DFT results

When LiBF4 (orthorhombic) is measured, the density is 1.967 g/cm³. At the r2SCAN level, LiBF4 [I-4, tetragonal] shows a ρ of 1.76 g/cc and a cohesive energy of 5.04 eV atom⁻¹.
According to PBE, NbLiCs2S4 [Fddd, orthorhombic] has a ρ of 3.01 g/cc, a formation energy with respect to competing phases of -135 meV atom⁻¹ and a cohesive energy of 4.08 eV atom⁻¹.
According to PBE, VMgO3 [P-1, triclinic] has a ρ of 4.03 g/cc, a formation energy with respect to competing phases of 66 meV atom⁻¹, a cohesive energy of 5.74 eV atom⁻¹ and a Fermi-level density of states of 0.27 per eV per atom.
At the r²SCAN+D4 level, As5S7Cl7 [P1, triclinic] shows a ρ of 2.63 g/cc and a formation energy with respect to competing phases of 194 meV atom⁻¹.
According to r2SCAN, AgFeF4 [R-3] has a ρ of 4.74 g/cc and a cohesive energy of 3.96 eV atom⁻¹.
As measured, Pd4Se (P-421c) has a density of 10.74 g/cm³ (pycnometry). According to PBE, Pd4Se [P-421c] has a ρ of 10.37 g/cc, a formation energy with respect to competing phases of -12 meV atom⁻¹, a cohesive energy of 3.65 eV atom⁻¹ and a Fermi-level density of states of 0.48 per eV per atom.
According to r2SCAN, Ni6NbSb [Pmm2, orthorhombic] has a ρ of 9.59 g/cc, a formation energy with respect to competing phases of 58 meV atom⁻¹, a cohesive energy of 4.76 eV atom⁻¹ and a Fermi-level density of states of 0.68 per eV per atom.
According to r2SCAN, Cs3PaO4 [Pmmm] has a ρ of 6.01 g/cc, a formation energy with respect to competing phases of 40 meV atom⁻¹ and a cohesive energy of 4.98 eV atom⁻¹.
According to r2SCAN, Bi3Zn2Y4 [P63/mmc, hexagonal] has a ρ of 7.42 g/cc, a formation energy with respect to competing phases of 41 meV atom⁻¹, a cohesive energy of 3.78 eV atom⁻¹ and a Fermi-level density of states of 0.26 per eV per atom.
According to r²SCAN+rVV10, Mg5BaP4 [P2/c, monoclinic] has a ρ of 2.82 g/cc, a formation energy with respect to competing phases of 77 meV atom⁻¹ and a cohesive energy of 3.44 eV atom⁻¹.
At the r2SCAN level, Pt4KAs2 [Cmmm, orthorhombic] shows a ρ of 11.40 g/cc, a cohesive energy of 4.63 eV atom⁻¹ and a Fermi-level density of states of 0.30 per eV per atom.
According to r2SCAN, Ni3Sn-type InNi3 has a ρ of 9.54 g/cc.
At the PBE level, AlLiS2 [P41212, tetragonal] shows a ρ of 1.95 g/cc, a formation energy with respect to competing phases of 27 meV atom⁻¹ and a cohesive energy of 4.06 eV atom⁻¹.
According to PBE, Ni2LiSi [Fm-3m, cubic] has a ρ of 5.94 g/cc, a formation energy with respect to competing phases of -93 meV atom⁻¹, a cohesive energy of 4.43 eV atom⁻¹ and a Fermi-level density of states of 0.57 per eV per atom.
According to r2SCAN, OsNaO3 [R-3, rhombohedral] has a ρ of 6.93 g/cc, a formation energy with respect to competing phases of 26 meV atom⁻¹ and a cohesive energy of 4.95 eV atom⁻¹.
At the r2SCAN level, SnMgK [P4/nmm, tetragonal] shows a ρ of 3.02 g/cc, a formation energy with respect to competing phases of 29 meV atom⁻¹, a cohesive energy of 2.20 eV atom⁻¹ and a Fermi-level density of states of 0.66 per eV per atom.